Calculated properties

Task: estimate the r²SCAN result for Y2Mn4Cu3C3 (space group C2/c).
Answer: average QTAIM atomic volume of Y 13.8 Å³, average QTAIM atomic volume of Mn 10.8 Å³, average QTAIM atomic volume of Cu 16.9 Å³ and average QTAIM atomic volume of C 11.3 Å³

Q: What does r²SCAN give for tetragonal CaMn4Ga8 (space group I4/mmm, no. 139) (remark: metallic, and in good metals electrons carry most of the heat)?
A: The B/G ratio is 1.49, the longitudinal sound velocity vL is 4.51 km s⁻¹, the transverse speed of sound is 2.69 km s⁻¹, the average sound velocity is 2.98 km s⁻¹, the Debye temperature (ΘD) is 350 K and the glass limit of κ_lat is 0.86 W/(m·K).

Task: estimate the r²SCAN result for orthorhombic Rh5SnB2 (space group Immm, no. 71).
Answer: reflectivity for light of wavelength 450 nm 50 %, reflectivity for light of wavelength 550 nm 56 %, reflectivity for light of wavelength 633 nm 57 % and reflectivity for light of wavelength 650 nm 58 %

Q: What does r²SCAN give for hexagonal Y2Al (space group P63/mmc, no. 194)?
A: The spectral width of the hyperbolic regime is 0.00 eV and the avg. Im ε_inter for λ from 800 to 2500 nm is 26.

Q: What does r²SCAN+U give for triclinic Ba2Cu2CrF12 (space group P-1, no. 2)?
A: The V/N is 13.3 Å^3/atom.

Task: estimate the r²SCAN result for tetragonal Cr2Pd9Bi (space group P4/mmm, no. 123).
Answer: DOS at EF with SOC 0.98 per eV per atom

Task: estimate the r²SCAN result for Ag2SbAsSe4 (space group Imma).
Answer: 4d-projected electron count per Ag site in the occupied bands 9.8, occupied Ag 4d band center relative to the Fermi level -4.17 eV, 5s-projected electron count per Sb site in the occupied bands 1.9, occupied Sb 5s band center relative to the Fermi level -8.83 eV, 5p-projected electron count per Sb site in the occupied bands 2.5 and 4s-projected electron count per As site in the occupied bands 2.0

Task: estimate the r²SCAN result for tetragonal La2Cu2O2SeS (space group P4mm, no. 99).
Answer: shear modulus of elasticity 40.0 GPa, Young's modulus 104 GPa, Poisson's ratio (μ) 0.30, density 6.49 g/cm^3, bulk modulus −V(∂P/∂V) 84.1 GPa and AU 0.44